DFT (r2SCAN) predicts that an O atom (bonded to 2 In and 2 Zn; 2.29 Å from the defect) at an O vacancy holding one H (charge +1; as H on metal; the missing O was bonded to 5 Zn; nearest metals Zn at 1.9 Å, Zn at 2.0 Å, Zn at 2.1 Å, Zn at 2.4 Å and Zn at 2.5 Å) in amorphous In-Zn mixed oxide with a molar In-to-Zn ratio of 1:2 (remark: not checked against measurements; a learned potential made the glass; without the cell's charged background, about 0.2 eV higher per unit of positive charge; with the core hole its sign may differ) has an initial-state contribution to the O 1s binding energy shift from the average over O atoms in the defect-free film of 0.22 eV and a ΔE_B(O 1s, initial state) with respect to the same site in the defect-free cell of 0.34 eV.
RPBE gives Cu atom migration along the coincidence-matched Ir(111)/TiN(111) heterointerface with Ti-terminated TiN (periodic interface cell with 16:13 surface cells, 13.9° between the lattices, TiN strain 0.8% × 0.8%) (remark: the same calculation in r2SCAN missed its lab check; an idealized interface; metastable, as the host can rebuild around the defect) a migration energy of the Cu–vacancy pair on Ir sites along [-101] of 2.35 eV and a migration energy of the Cu–vacancy pair on Ir sites along [1-21] of 2.35 eV.
LC-ωPBE-D3(BJ)/SMD//B3LYP-D4 predicts that the Si-O bond-breaking step in wet etching of low-k SiCOH (modeled by the Si(CH₃)(OH)₂-OSiH₃ cluster) by HF in water (without additional explicit water molecules, etchant 1 mol L⁻¹, associative route) (remark: this method missed its lab check) has a G_rel of the reactant complex (RC) at 25 °C, with the infinitely separated reactants set to zero of 3.3 kJ/mol, a G_rel of the Si–F bond-forming, H-transfer transition state TS1 (25 °C, zero at separated reactants) of 98.8 kJ/mol, a Gibbs free energy of the intermediate (adduct) relative to the separated reactants at 25 °C of 55.3 kJ/mol, a free energy of the second transition state (Si–O bond breaking and hydrogen transfer) with respect to the isolated reactants at 25 °C of 95.1 kJ/mol and a G(product complex) − G(separated reactants) at 25 °C of -8.4 kJ/mol.
PBE0-D3(BJ) on r2SCAN+rVV10 geometries predicts that the reaction Si-O + H2S → Si-SH + H-O of one molecule with one Si-O bond in a-SiOCN (11 at.% H, Si₄₀O₄₀N₁₈C₁₀H₁₄ supercell) (for cleavage of one 1.63 Å bond selected for a low transition-state energy, where the attacked Si has 4 O neighbors and the departing O has 2 Si neighbors, with an Si–O–Si angle of 144°) (remark: the same calculation in r2SCAN+rVV10 missed its lab check on reaction energies; the glass is a bond-switching model) has an E(product) − E(empty glass) − E(free molecule) of -0.03 eV.
a mean-field microkinetic model on rev-vdW-DF2 (worse than guessing on published processes) predicts that three-reactant thermal ALD of platinum on the Pt(111) facet, with a PtF₆ dose, then a NH₃ dose, then a H₂ dose (doses: 10 Pa for 2 s then 100 Pa for 10 s then 100 Pa for 10 s, with 5 s purges) (remark: this model missed its lab check; saturation is unsure, as dense layers rebuild the surface; the precursor may go on decomposing, so the real window may end far lower; the film may be impure; by-products leave only because the model's crowding weakens their binding; near this end, the outcome rests on a by-product's vapour pressure, which is very unsure) has a minimum temperature of the ALD window, scanned from 50 to 400 °C of 50 °C.
r2SCAN + Landauer transport predicts that the bcc Mo Σ13(510)[001] symmetric tilt GB with Mg solute (Mo-site substitution, solute areal density 3.95 nm⁻²) (remark: this method missed its lab check on pure metals' clean boundaries; may not be converged) has an impurity-induced excess boundary resistance (resistance × area) of 0.413 fΩ m², a specific resistance of 1.00 fΩ m², an average electron reflection coefficient of 55.3 % and a ballistic Landauer conductance per unit area of 0.5527 ×10¹⁵ S/m².
r2SCAN+rVV10 predicts that the short-circuited Rh/o-Hf₀.₅Zr₀.₅O₂/Rh heterostructure (polar Pca2_1 phase, all layers (111)-oriented) (6 cation planes thick, ordered alloy, fcc Rh strained to fit the film, abrupt single-domain model, polarization counted from cubic fluorite, with 1/2 O removed and 1/2 F added for each outermost cation at its top interface, polarized away from the top interface, at the interface that the polarization points away from) (remark: not checked against measurements) has a largest outward offset of the film's O from its terminal cation layer of 0.77 Å.
r2SCAN ΔSCF predicts that an In atom (with a share of the trapped electrons; neighbours O at 2.07, 2.17, 2.21 and 2.59 Å; nearest metal In at 2.76 Å; 4.67 Å from the defect) at interstitial H (charge -1; as a hydroxyl; nearest metals Ga at 2.5 Å, In at 2.5 Å, In at 2.9 Å, In at 2.9 Å and Ga at 2.9 Å) in amorphous In-Ga mixed oxide with a molar In-to-Ga ratio of 2:1 (remark: not checked against measurements; a learned potential made the glass; metals trap two of the electrons, and in HSE06 such forms are almost never as stable as charge +1; includes a lasting rearrangement of the glass; without the cell's charged background, about 0.2 eV higher per unit of positive charge) has an In 3d core-level binding energy shift relative to the In average in the defect-free film of -0.39 eV.
rev-vdW-DF2 gives subsurface interstitial F under the Si-terminated hexagonal MoSi2(10-11) surface (the most weakly bound atom of an adsorbed layer of 5.6 F atoms/nm² (4 per cell), with the others left on the surface, most stable site up to 2.15 Å deep) (remark: metastable, as a structure with a displaced host atom lies lower) a F height above the topmost atoms of the clean surface of -2.11 Å, a closest fluorine–silicon contact distance of 1.76 Å, a closest fluorine–molybdenum contact distance of 2.05 Å, a distance between F and its nearest F neighbour in the adsorbed layer of 4.00 Å and a partial charge on F from Bader analysis of -0.96 e.
DFT (PBEsol) predicts that the band of the antisymmetric Hf-O stretch of O bonded to three Hf (mixed with the skeletal bend at Hf bonded to seven O; antisymmetric Hf-O stretch of O bonded to two Hf; one mode per cell) at the reacting site before the step (O)2HfCl2* + H2O → (O)2HfCl(OH)* + HCl (earlier: HfCl4 binds at O-H and loses Cl as HCl, then the grafted group loses Cl as HCl to another O-H) on HfO₂(-111) (monoclinic, hydroxylated, terminal OH 2.3/nm², bridging OH 2.3/nm²) (A_cell = 1.3 nm²) (remark: not checked against measurements; less sure, as it couples to atoms that were held; rough, from few k-points) has an infrared intensity per cell, sum of the two in-plane polarizations of 570 km/mol.
DFT (r2SCAN) gives an O atom (bonded to 1 Ga and 3 Zn; 2.71 Å from the defect) at an O vacancy holding one H (charge -1; as H on metal; the missing O was bonded to 1 Ga and 3 Zn; nearest metals Zn at 1.8 Å, Zn at 1.9 Å, Zn at 1.9 Å, Ga at 2.3 Å and Zn at 3.2 Å) in amorphous Ga-Zn mixed oxide with a molar Ga-to-Zn ratio of 1:2 (remark: such values missed their lab check; a learned potential made the glass; metals trap two of the electrons, and in HSE06 such forms are almost never as stable as charge +1) a ¹⁷O quadrupole coupling constant (C_Q) of -2.46 MHz and a quadrupole asymmetry parameter η of 0.83.
HSE06 on r2SCAN+rVV10 geometries gives a (101) superlattice of rutile TiO2 and HfO2 (1 and 3 cation planes in turn, stress-free, space group Pc) (remark: not checked against measurements) a calculated E_gap of 4.3 eV.